First-principles data

LDA against the same mixture run on rhombohedral Li6KAsSe2 (R-3m, no. 166), compare: mixture finished: ΔE_LDA vs. competing-phase mixture = 25 meV per atom
DFT-HSE06 run on Li4V5O8(AsO4)3 (Pm) finished: calculated band gap = 3.07 eV
DFT-r2SCAN run on (H3O)CoBr3 (R3c) finished: theoretical density = 3.97 g/cm³, E_hull (compound itself excluded from the hull) = 50 meV per atom, crystal binding energy relative to isolated atoms = 3.02 eV atom⁻¹
DD-r²SCANH with spin-orbit coupling run on cubic rubidium lithium hafnium fluoride RbLiHfF6 (F-43m, no. 216) finished: E_g^dir − E_g (DD-r2SCANH) = 0.00 eV
DFT-r2SCAN run on KHg2 (Fmmm) finished: magnetic moment = 0.00 μ_B/atom
r²SCAN+rVV10 run on rhombohedral potassium tin phosphide KSnP (R-3m, no. 166) finished: calculated band gap = 1.06 eV
DFT-r2SCAN run on tetragonal hafnium nickel silicide HfNi6Si (P4/mmm, no. 123) finished: heat of formation = -0.45 eV atom⁻¹
r²SCAN+U+rVV10 run on tetragonal silver iron bromide AgFeBr4 (P-42c, no. 112) finished: heat of formation = -0.53 eV atom⁻¹